crystal; space group; system; theory; calculated bandgap [eV]
Br; C2/m; at 4 GPa; r2SCAN+rVV10; 0.00
Hf2ZrSiC4; P3m1; P3m1-type order, 30% pairs of dissimilar atoms; rSCAN; 1.33